Calculated properties

orthorhombic YNiC2 [Amm2, No. 38] by GGA-PBEsol => minimum optical phonon frequency ω_min at the Γ point (imaginary modes negative) 200.1 1/cm
trigonal AuCuAg [P3m1, No. 156] by GGA-PBEsol => E_form 0.04 eV atom⁻¹
tetragonal PdNiGe [P4/nmm, No. 129], +1.5% axial strain along [110] at fixed cross-section by r2SCAN meta-GGA => minimum optical phonon frequency ω_min at the Γ point (imaginary modes negative) 93.55 1/cm
rhombohedral ScInN2 [R-3m, No. 166] by HSE06 hybrid DFT => theoretical band gap 3.06 eV
Ti4Ir3PtGe4 [P-43m] by HSE06 hybrid DFT (remark: doubtful: it includes the strain energy of another functional's geometry) => E_form -0.85 eV atom⁻¹
trigonal CoPt2Si6 [P-3m1, No. 164] by TM => V/N 14.6 A^3/atom
triclinic CdHgC4N4SeS3 [P1, No. 1] by GGA-PBEsol => theoretical band gap 2.53 eV
orthorhombic La3P2Te [Immm, No. 71] by HSE06 hybrid DFT => average DOS within approximately ±0.4 eV of the Fermi level 0.285 states/eV per atom
trigonal ZrPt2S5Se [P3m1, No. 156] by r2SCAN+D3(BJ) => V/N 20.3 A^3/atom
In2GaAlN4 [P3m1] by r2SCAN meta-GGA => unit cell dimension a 3.336 Å, c lattice constant 10.95 Å, D_calc 6.015 g cm⁻³, average nearest-neighbour interatomic distance 1.989 Å
tetragonal BeCdGe2As4 [I-4, No. 82] by PET-OMat-S (machine-learned potential) => V/N 23.2 A^3/atom
Nb4S5Se3 [Cm] by r2SCAN+D3(BJ) => E_form -1.17 eV atom⁻¹
tetragonal La2Zr2O5Te2 [I4/mmm, No. 139] by r2SCAN+rVV10 => average electron effective mass 0.79 m₀
tetragonal ZrPt5Sb [P4/mmm, No. 123] by HSE06 hybrid DFT => theoretical band gap 0.00 eV
tetragonal Cs2TeBr4I2 [I4/mmm, No. 139] by DFT-LDA => average electron effective mass 0.27 m₀
trigonal In2PSb [P3m1, No. 156] by PET-MAD-S 1.6 (machine-learned potential) => polycrystalline shear modulus in the Voigt-Reuss-Hill approximation 24.08 GPa, E_Hill 62.61 GPa, elastic constant C11 84.26 GPa, elastic constant C12 36.44 GPa, elastic constant C13 31.15 GPa, elastic constant C33 104.2 GPa
WPt4Al3 [P4/mmm] by r2SCAN meta-GGA => D_calc 14.90 g cm⁻³, average nearest-neighbour interatomic distance 2.678 Å, unit cell dimension a 2.804 Å, c lattice constant 14.81 Å, average of the 12 shortest interatomic distances from the Pt site 2.744 Å
monoclinic ZnN6 [C2, No. 5], +3% axial strain along [100] at fixed cross-section by DD-RSH-CAM => theoretical minimum vertical band gap 7.097 eV
trigonal SrMgAu2Zn2 [P-3m1, No. 164] by HISS => average DOS within approximately ±0.2 eV of the Fermi level 0.360 states/eV per atom
tetragonal TiRuIrSn [I-4m2, No. 119] by GGA-PBEsol => Debye temperature from elastic constants 376.8 K
trigonal GaAl3N3As [P3m1, No. 156] by r2SCAN meta-GGA (remark: without LO-TO splitting) => top zone-centre optical mode 724 1/cm
tetragonal Pt2NiAl [P4/mmm, No. 123] by r2SCAN meta-GGA => average DOS within approximately ±0.2 eV of the Fermi level 0.857 states/eV per atom, average band velocity magnitude at EF 2.983 10⁵ m/s
rhombohedral Ta2W5 [R-3m, No. 166] by GGA-PBEsol => E_form -0.10 eV atom⁻¹
Pb2Sb2O7 [C2/m] by r2SCAN meta-GGA => total (electronic + ionic) dielectric constant 14.3